MoC (molybdenum monocarbide) (P-6m2), iron diffusing interstitially | RPBE on r²SCAN geometries (remark: not checked against measurements) | migration barrier (within the (001) plane) 1.47 eV | upper bound on the migration barrier (in all three dimensions) 3.59 eV | solution energy at the highest saddle (against bulk Fe) 6.97 eV
rhombohedral (R3m) InGaZnO₄ in which 6.25% of the In is replaced by Lu ([Lu] = 7.7×10²⁰ cm⁻³), crystalline, Ga and Zn in distinct layers, ordered neutral dopants, lattice constants fixed at pristine r2SCAN values, SOC neglected | r2SCAN meta-GGA (remark: the same calculation in HSE06 missed its lab check) | computed change in the band gap on doping (between the host-like band edges) 0.072 eV
second intermediate in the aqueous cleavage of the Si-Ge bond of SiH-Ge at a corner of a ten-atom cage cut from silicon and capped with H, as on a (111) face, with Si elsewhere (a cluster model of SiGe) by HF2⁻, 3 further explicit waters, etchant at 1 mol/L, associative path; at this point: with the bond broken and a new group on the center | ωB97M-V/SMD//B3LYP-D4 | Si-Ge Wiberg bond order (bond to the leaving group) 0.07 | intrinsic atomic orbital charge on the central Si 0.69 e | intrinsic atomic orbital charge on the leaving Ge -0.31 e | Si-F Wiberg bond order (new bond) 0.53
monoclinic zirconia (P2₁/c), arsenic at the zirconium position (As(Zr)), total magnetic moment 1 μB for q = -2 and 0 μB for q = -3 | r2SCAN meta-GGA (remark: one charge is never the lowest (negative U); the same atoms are lower as another defect; the host also self-traps holes; from an extrapolated curve; such barriers missed their lab check, and real ones can be far lower) | Marcus capture barrier (hole capture at charge -3) 2.37 eV
amorphous In-Ga-Zn oxide (In:Ga:Zn = 3:2:1), 12 O atoms (those within 4 Å of the defect) at an O vacancy holding one H (charge -1; as H on metal; the missing O was bonded to 1 In, 2 Ga and 1 Zn; nearest metals Ga at 1.8 Å, Ga at 2.2 Å, In at 2.5 Å, Ga at 3.0 Å and Zn at 3.2 Å) | r2SCAN meta-GGA (remark: not checked against measurements; a learned potential made the glass; it may ionize in a larger cell; metals trap two of the electrons, and in HSE06 such forms are almost never as stable as charge +1; includes a lasting rearrangement of the glass; without the cell's charged background, about 0.2 eV higher per unit of positive charge) | mean initial-state O 1s binding-energy shift (relative to the same atoms without the defect) -0.07 eV
gas-phase dissociative electron attachment e⁻ + SnCl2(OEt) → SnCl(OEt)⁻ + Cl | CCSD(T)//ωB97X-D3(BJ) (remark: not checked against measurements) | thermochemical threshold energy at 0 K 0.67 eV
a-InGaZnO (In:Ga:Zn = 5:1:6), O atom (neighbours In at 2.03 Å (which has 5 O), In at 2.08 Å (3 O), In at 2.09 Å (5 O); 2.55 Å from the defect) at an O vacancy (charge 0; the missing O was bonded to 3 In; nearest metals In at 1.5 Å, In at 2.2 Å, In at 2.6 Å, In at 3.5 Å and Zn at 3.5 Å), 1 eV broadening, energies calibrated against the measured ZnO peak | r²SCAN with half a core hole (remark: such values missed their lab check; a learned potential made the glass; includes a lasting rearrangement of the glass) | onset of the O K-edge absorption (where the cross-section reaches 0.25 Mb) 530.64 eV | centroid of the O K-edge absorption (over 528 to 548 eV) 538.69 eV | peak energy of the O K-edge absorption (1st of 4 peaks) 533.4 eV | peak energy of the O K-edge absorption (2nd of 4 peaks) 535.0 eV | peak energy of the O K-edge absorption (3rd of 4 peaks) 540.8 eV | peak energy of the O K-edge absorption (4th of 4 peaks) 543.0 eV
rutile tin dioxide, nickel at the tin position (Ni(Sn)), charge -2, spin 1, about D2h symmetry, nucleus: Sn with 6 O at 2.01 to 2.10 Å, 3.14 Å from the atom with the most spin, mean of 2 alike | PBEsol on HSE06 geometries (remark: not a gapped ground state in this method; the isotropic part lacks core polarization) | isotropic ¹¹⁹Sn hyperfine coupling a 165 MHz | axial ¹¹⁹Sn hyperfine coupling b (A∥ = a + 2b) 1.61 MHz
layered hexagonal AlN alloyed with Zn and Sn (25% and 25% of the cation sublattice, respectively), flat layers imposed, zero stress, one Al₂₄Zn₁₂Sn₁₂N₄₈ special quasirandom structure (SQS) | r2SCAN meta-GGA (remark: the same calculation in HSE06 missed its lab check) | computed band gap (counting any defect levels) 0.65 eV
bare, distorted (100) surface of cubic TaN, C atom (bonded to H and 2 C; C-C 1.40 to 1.46 Å) of intact adsorbed Pt(MeCp)Me3, surface coverage 0.65 nm⁻² | r²SCAN ΔSCF on r²SCAN+rVV10 geometries (remark: not checked against measurements; the thin slab distorts; the surface is metastable, as it has a lower form; partly dissociated, with a bond stretched by over 18%; the slab is probably too thin, so it may be 0.4 eV off) | core-level C 1s binding-energy shift (relative to C bonded to H, 2 C and Pt in gaseous Pt(MeCp)Me3, 1.41, 1.43 and 2.33 Å from its heavy neighbours, after adding the adsorbate-free surface's work function) -2.32 eV | initial-state part of the C 1s shift (relative to C bonded to H, 2 C and Pt in gaseous Pt(MeCp)Me3, 1.41, 1.43 and 2.33 Å from its heavy neighbours, after adding the adsorbate-free surface's work function) -0.26 eV | final-state (screening) part of the C 1s shift (relative to C bonded to H, 2 C and Pt in gaseous Pt(MeCp)Me3, 1.41, 1.43 and 2.33 Å from its heavy neighbours, after adding the adsorbate-free surface's work function) -2.06 eV
gas-phase reaction La(Me-amd)3 → La(Me-amd)2 + Me-amd, Me-amd: N,N'-dimethylacetamidinato | a collision-limit estimate on ωB97M-V//PBE0-D3(BJ) (remark: not checked against measurements) | log10 of an upper bound on the high-pressure rate constant in s⁻¹ (200 °C) -30.8 | log10 of an upper bound on the high-pressure rate constant in s⁻¹ (300 °C) -21.9 | log10 of an upper bound on the high-pressure rate constant in s⁻¹ (400 °C) -15.7
conversion of adsorbed CHCCCHO and adsorbed oxygen into adsorbed CHCCCO and adsorbed OH on Ir(100) | rev-vdW-DF2 (remark: not checked against measurements) | reaction energy (each species adsorbed separately) -0.20 eV
5-fold site on the ScF₃(100) surface, reaction Sc* + 3 F* + Htfac(g) → Sc vacancy + ScF2(tfac)(g) + HF(g) (tfac = trifluoroacetylacetonate) at a top Sc atom (originally bonded to 5 F), simulation cell with a 1.62 nm² cross-section parallel to the surface | RPBE//r²SCAN+rVV10 (remark: r2SCAN+rVV10 missed its lab check on which materials etch; includes a rearrangement of the surface; the vacancy's form may be peculiar to r2SCAN+rVV10) | overall reaction energy per atom removed 4.06 eV
β-Si₃N₄(0001) with 6.0 NH₂/nm² and 6.0 NH/nm², band of the Si-N stretch of NH2 bonded to Si (mixed with the motion of the slab's own bonds; the higher in wavenumber of 2 such; 2 modes per cell) at the reacting site before the step N-H* + N-Hf(NH2)3* → (N)2Hf(NH2)2* + NH3 (earlier: HfCl4 binds at N-H and loses Cl as HCl, then NH3 replaces the grafted group's Cl with NH2, releasing HCl (three times)), cell covering 1.5 square nanometres | rev-vdW-DF2 (remark: not checked against measurements; less sure, as it couples to atoms that were held) | infrared intensity (per cell, field normal to the surface) 92 km/mol
a-InGaZnO (In:Ga:Zn = 1:1:2), Ga atom (neighbours O at 1.79, 1.85, 1.86 and 1.90 Å; nearest metal In at 2.99 Å; 2.53 Å from the defect) at interstitial H (charge +1; as a hydroxyl; nearest metals Ga at 2.5 Å, In at 2.7 Å, Zn at 2.7 Å, Zn at 2.7 Å and Zn at 2.9 Å) | r2SCAN meta-GGA (remark: such values missed their lab check; a learned potential made the glass) | quadrupole coupling C_Q of ⁷¹Ga -24.5 MHz | field-gradient asymmetry η 0.64
adsorbate-free Al(111), Al atom (in C4H10AlO; bonded to O and C, and to 2 Al of the surface) of the adsorbed product of the step AlMe2(OiPr) → AlMe(OiPr)* + Me*, surface coverage 0.91 nm⁻² | r²SCAN+rVV10 (remark: the product may have lower forms) | bond length Al-O 1.83 Å | bond length Al-C 1.95 Å | shortest bond length Al-Al (to the surface) 2.64 Å | longest bond length Al-Al (to the surface) 2.66 Å | height above the adsorbate-free surface's top heavy atom 2.1 Å
oxygen vacancy in amorphous In–W–Zn–O (In:W:Zn = 3:1:2), per-site values, averaged | HISS (remark: a learned potential made the glass; leaves out levels buried in the valence band, so may be too shallow; some of its traps are shallow in r2SCAN, and may ionise in a larger cell) | filled Kohn-Sham defect level relative to the conduction band minimum (charge 0) -2.18 eV
HCOOH* → CHOH* + O* on Mo(321) precovered with 9.0 CO/nm², 1.11 nm² of surface per periodic cell | rev-vdW-DF2 (remark: this method missed its lab check on clean surfaces' barriers; the layer has a lower arrangement that the search missed; the barrier may be too high, as the path starts above the reactants' lowest state; the layer rearranges into a higher form than its reference, and a lower one may exist; the search may have missed a lower arrangement of the layer) | energy of the transition state less that on the clean surface, both relative to the gas 0.66 eV
conversion of adsorbed Pt(CH₃)₂(CO)₂ and adsorbed oxygen into adsorbed Pt(CH₂)(CH₃)(CO)₂ and adsorbed OH on Pt(111) | harmonic transition-state theory on optB88-vdW//rev-vdW-DF2 (remark: the same calculation in rev-vdW-DF2 missed its lab check on barriers) | log10 of the forward rate constant in s⁻¹ (200 °C, per site at unit coverages) -2.6 | log10 of the forward rate constant in s⁻¹ (300 °C, per site at unit coverages) 0.0 | log10 of the forward rate constant in s⁻¹ (400 °C, per site at unit coverages) 1.9
a-Ga-Zn-O (cation ratio Ga:Zn = 1:1), O atom (bonded to 1 Ga and 2 Zn; to 2 Ga and 1 Zn without the defect; 2.36 Å from the defect) at an O vacancy (charge +2; the missing O was bonded to 2 Ga and 1 Zn; nearest metals Ga at 1.6 Å, Ga at 2.0 Å, Zn at 2.0 Å, Zn at 3.0 Å and Zn at 3.4 Å) | r2SCAN meta-GGA (remark: such values missed their lab check; a learned potential made the glass; includes a lasting rearrangement of the glass) | quadrupole coupling C_Q of ¹⁷O 4.93 MHz | field-gradient asymmetry η 0.28
gas-phase dissociation Fe(dmbd)(CO)3 → Fe(dmbd)(CO)2 + CO, dmbd: 2,3-dimethylbutadiene | ωB97M-V//ωB97X-D3(BJ) (remark: not checked against measurements; the double hybrid and the other functionals disagree; a ground state's spin is unsure) | bond dissociation energy at 0 K 1.60 eV
gas-phase dissociation ScH(NEtMe)2⁺ (rearranged) → Sc(NEtMe)2⁺ (rearranged) + H | ωB97M-V//ωB97X-D3(BJ) (remark: not checked against measurements) | dissociation energy at 0 K 0.91 eV
T-phase (P42/nmc) ZrO₂ (101) film with 6 layers of metal ions and vacuum on both sides, a × b × c = 3.6 × 3.6 × 5.2 Å for indexing, unterminated, 1 Sn_Zr in a 45 Å² surface cell, dopants in the sub-surface cation layer | LDA on r²SCAN+rVV10 geometries (remark: the same calculation in r2SCAN+rVV10 missed its lab check) | segregation energy from the film's middle (negative if favorable) -0.033 eV per Sn
rutile germanium dioxide, gallium-silicon pair (Ga(Ge)–Si(Ge)), charge +1, spin 1, about Cs symmetry, nucleus: O with 2 Ge at 1.98 to 2.01 Å and 1 Ga at 2.10 Å, with the most spin | r²SCAN on HSE06 geometries | quadrupole coupling eQVzz/h of ¹⁷O -6.70 MHz | net spin on the atom (in its Voronoi cell) 0.622 electrons